| compound | symmetry | system | method | remark | substitutional energy [eV] |
|---|---|---|---|---|---|
| Al3 Ga1 | #65 | germanium on the aluminum site (next to 8 Al and 4 Ga), 1 out of 24 | optB88-vdW | doubtful: it includes the strain energy of another functional's geometry | 0.48 |
| A15 Nb3Ga | #223 | lead on the gallium site, 1 out of 8 | DFT-PBE | - | 1.31 |
| CuAu-ordered GaAlN2 | - | phosphorus on the nitrogen site, 1 out of 16 | revPBE | doubtful: it includes the strain energy of another functional's geometry | 2.80 |
| ZB GaAs | - | beryllium on the gallium site, 1 out of 16 | PET-OMAD-S (machine-learned potential) | - | 0.42 |
| YGa2N3 | P3m1 | Al substituting for Ga (site 2 of 2), 1 in 8 | SevenNet-l3i5 (machine-learned potential) | - | -1.65 |
| Hf1 S8 Sn3 | #166 | indium on the tin site, 1 out of 6 | DFT-r2SCAN | - | 0.56 |
| Ag3 Br1 Cl2 | #71 | copper on the silver site (site 1 of 2), 1 out of 15 | MACE-MPA-0 (machine-learned potential) | - | 0.24 |
| hexagonal Li3P | - | sulfur on the phosphorus site, 1 out of 6 | MACE-MPA-0 (machine-learned potential) | - | -1.40 |
| Bi1 Li6 Sb1 | #166 | zinc on the lithium site (next to 1 Bi, 10 Li and 3 Sb), -0.5% biaxial strain in the (0001) plane (cubic {111}), 1 in 24 substituted | DFT-PBEsol | doubtful | 1.57 |
| Al2 As5 Ga3 | #8 | titanium on the aluminum site (site 2 of 2), 1 out of 6 | DFT (LDA) | doubtful | 1.09 |
| Hf2Zr2N3 | R3m | O substituting for N (next to 6 Hf), 1 in 12 | DFT-PBE | doubtful: it includes the strain energy of another functional's geometry | -1.15 |
| PbSn2SSe2 | P3m1 | Sb substituting for Pb, 1 in 4 | DFT-r2SCAN | - | 1.57 |
| Cl1 N1 Zr1 | - | iodine on the chlorine site in a sheet, 1 out of 8 | PBE+D2 | doubtful: it includes the strain energy of another functional's geometry | 0.89 |
| As5 In6 P1 | #3 | tin on the arsenic site (site 3 of 3), 1 out of 10 | DFT-PBEsol | doubtful: it includes the strain energy of another functional's geometry | 1.32 |
| C2 N1 Nb1 Zr2 | #164 | molybdenum on the niobium site, 1 out of 4 | r2SCAN+SOC | - | 1.41 |
| VCoNiSi3 | R3m | Mn substituting for V, 1 in 4 | SevenNet-0 (machine-learned potential) | - | 0.52 |